1. monoclinic strontium metaphosphate (P21/c, monoclinic): r2SCAN meta-GGA hydrostatic pressure coefficient of the energy gap 77.3 meV/GPa, calculated bandgap volume deformation potential αV -3.99 eV, calculated derivative of the smallest direct gap with respect to ln V -3.99 eV, B 51.7 GPa
2. tetragonal americium oxychloride (P4/nmm, tetragonal): r2SCAN meta-GGA per-atom electron population of the occupied Cl(3p) states 5.4, chlorine 3p band centre (filled states only, Fermi level at zero) -3.95 eV
3. tetragonal La4CuGa3 (P4/mmm, tetragonal): r2SCAN meta-GGA CIELAB lightness 84, a* (CIELAB colour) -5, CIE b* 4, chroma (C*ab) 6
4. hexagonal La3AuGeS7 (P63, hexagonal): HSE06 hybrid DFT calculated minimum vertical gap between the valence and conduction bands 2.76 eV, calculated band gap including spin-orbit coupling 2.62 eV, calculated direct gap Eg,dir with spin-orbit coupling included 2.63 eV
5. tetragonal HfPd6Zn (P4/mmm, tetragonal): r2SCAN meta-GGA calculated energy band gap 0.00 eV
6. Ga4AsP3 (P-43m): r2SCAN meta-GGA electron DOS effective mass 0.35 m_0, CB effective density of states at 300 K 5.1e+18 cm⁻³, gap to the next-higher conduction band 0.30 eV, hole effective mass 0.40 m_0, effective hole mass for density of states calculations 1.3 m_0, VB effective density of states at 300 K 3.9e+19 cm⁻³
7. tetragonal Y2Pt3AgSi4 (P-4m2, tetragonal): r2SCAN meta-GGA per-atom electron population of the occupied Si(3p) states 3.0, silicon 3p band centre (filled states only, Fermi level at zero) -4.08 eV
8. monoclinic Ag5Zn6Al (C2/m, monoclinic): r2SCAN meta-GGA DOS at EF 0.25 per eV per atom
9. orthorhombic Ba3MgSi2 (Ibam, orthorhombic): r2SCAN shifted to the HSE06 gap a-axis refractive index at 589 nm 4.76, RI at 589 nm (along b) 3.79, nc(589 nm) 4.00
10. monoclinic Be3(AsO4)2 (C2/c, monoclinic): r2SCAN meta-GGA principal EFG component Vzz at the As site 6.51 ×10²¹ V/m², As quadrupolar asymmetry parameter ηQ 0.40, magnitude of the As quadrupole coupling constant 48.9 MHz, highest ν_NQR(As) 25.1 MHz
11. rhombohedral YMgPd4Zn2 (R-3m, rhombohedral): r2SCAN meta-GGA average net Bader charge per Y atom 1.74 e, average net Bader charge per Mg atom 1.60 e, average net Bader charge per Pd atom -0.95 e, average net Bader charge per Zn atom 0.23 e
12. orthorhombic Cu8GaGe2 (Immm, orthorhombic): r2SCAN meta-GGA absorptive part of the interband relative permittivity at 0.5 eV 90, absorptive part of the interband relative permittivity at 0.75 eV 64, absorptive part of the interband relative permittivity at 1 eV 46, absorptive part of the interband relative permittivity at 1.25 eV 26, absorptive part of the interband relative permittivity at 1.5 eV 14, absorptive part of the interband relative permittivity at 2 eV 7.5
13. monoclinic FePO4·H2O (C2/c, monoclinic): r2SCAN+U largest on-site spin moment (sphere-integrated) 3.99 μ_B, energy of the lowest competing magnetic order relative to the lowest altermagnetic order -0.9 meV per magnetic atom
14. orthorhombic Ba3Si4 (Immm, orthorhombic): r2SCAN meta-GGA absorptive part of the interband relative permittivity at 3 eV 14, absorptive part of the interband relative permittivity at 5 eV 6.8
15. orthorhombic YCuSnSe3 (Cmcm, orthorhombic): r2SCAN shifted to the HSE06 gap a-axis refractive index at 589 nm 3.99, RI at 589 nm (along b) 3.75, nc(589 nm) 3.60
16. CmH2Cl (P-3m1): r2SCAN+rVV10 shifted to the HSE06 gap threshold energy for direct absorption of 1 per micrometer 3.09 eV, calculated offset of the absorption onset above the band gap 0.46 eV, threshold energy for direct absorption of 10 per micrometer 3.85 eV, absorption coefficient at 589 nm from direct transitions 0.00 per μm, ideal solar conversion efficiency of a 0.5 micron thick PV cell without phonon-assisted absorption 3.1 %
17. monoclinic LaBr2Cl (P21/m, monoclinic): r2SCAN+rVV10 average Bader volume of La 20.3 Å3, average Bader volume of Br 33.4 Å3, average Bader volume of Cl 26.6 Å3
18. monoclinic Ag2PbGaF8 (P2/m, monoclinic): r2SCAN meta-GGA Curie-Weiss temperature θCW 275 K
19. monoclinic Tl3AgS2 (C2/m, monoclinic): r2SCAN+rVV10 shifted to the HSE06 gap calculated offset of the absorption onset above the band gap 0.47 eV, threshold energy for direct absorption of 10 per micrometer 1.94 eV, absorption coefficient at 589 nm from direct transitions 13 per μm, ideal solar conversion efficiency of a 0.5 micron thick PV cell without phonon-assisted absorption 19.4 %
20. BiIn2GaS6 (P21/m): r2SCAN+rVV10 C44 28.6 GPa, C55 18.0 GPa, C66 19.6 GPa, C15 3.7 GPa, C25 -0.6 GPa, C35 -6.1 GPa
21. triclinic CaMn2(P2O7)2 (P1, triclinic): r2SCAN+U E_f -2.46 eV/atom
22. orthorhombic MgGa5 (Cmmm, orthorhombic): r2SCAN meta-GGA real part of the dielectric function at 633 nm -56, ε2 at 633 nm 22
23. trigonal Tl3CuMn2Cl8 (P-3m1, trigonal): HSE06 hybrid DFT calculated minimum vertical gap between the valence and conduction bands 3.58 eV, calculated band gap including spin-orbit coupling 3.15 eV
24. orthorhombic ScFeIr (Imma, orthorhombic): r2SCAN meta-GGA unscreened Drude plasma energy 4.12 eV, lowest bare plasma energy over all polarisations 3.95 eV, localised surface plasmon Q factor (−ε1/ε2) for 633 nm light 0.01, solar absorptance of an opaque sample 41 %, daylight transmittance of a 10 nm film 19 %, width of the energy range where the principal components of Re ε differ in sign 0.00 eV